DFT results

We ran r2SCAN+rVV10 on BeCuGaSe3 (130) in C222_1 and found that its semilocal ionisation energy is 5.23 eV and its semilocal electron affinity is 3.66 eV.
When CrLi3O6V2 in C2/m is calculated with r2SCAN+U+rVV10, the formation energy is -2.46 eV per atom.
When Fe8Mn in R-3 is calculated with DFT-r2SCAN, the density is 7.65 g/cm³, the cohesive energy is 4.45 eV/atom and the states at Fermi level is 0.832 per eV per atom.
When InReTi2 (001) in P4/mmm is calculated with RPBE, the adsorption energy of H by RPBE is -0.35 eV.
We ran r2SCANh on CaMg15O40W8 in Cm and found that its formation energy is -2.66 eV per atom.
We ran DFT-r2SCAN on Ag8Al7Cd16HfO32 in I-42m and found that its bulk modulus is 110 GPa.
When CGeTi2 MAX phase is calculated with r2SCAN+rVV10, the formation energy is -0.92 eV per atom.
When Li6O7Si2 in P-42_1m is calculated with DFT-r2SCAN, the depth of the self-trapped hole's level is 2.95 eV and the hole self-trapping energy is 1.265 eV.
When Dy4LiSe5 in I4/m is calculated with DFT-r2SCAN, the shear modulus is 43 GPa and the Young's modulus is 108 GPa.
We ran DFT-r2SCAN on AgAu31S16 (10-14) in R-3m (remark: may be polar) and found that its surface energy is 0.54 J/m².
We ran DFT-r2SCAN on C15 LaPt2 in Fd-3m and found that its shear modulus is 65 GPa and its Young's modulus is 170 GPa.
We ran DFT-r2SCAN on RhY3 (010) in Pnma and found that its adsorption energy of O by r2SCAN is -3.87 eV, its adsorption energy of C by r2SCAN is 1.66 eV and its adsorption energy of C less that of O by r2SCAN is 5.523 eV.